DFT results

An O atom (bonded to 2 In and 2 Zn; 3.18 Å from the defect) at interstitial H (charge +1; as a hydroxyl; nearest metals In at 2.6 Å, Zn at 2.7 Å, In at 2.8 Å, Ga at 3.0 Å and In at 3.1 Å) in reduced-density amorphous InGaZnO4 (ρ = 5.53 g cm⁻³) was studied in DFT-r2SCAN (remark: such values missed their lab check; a learned potential made the glass), where its oxygen-17 quadrupolar coupling C_Q equals 1.41 MHz and its asymmetry parameter of the nuclear quadrupole interaction equals 0.54.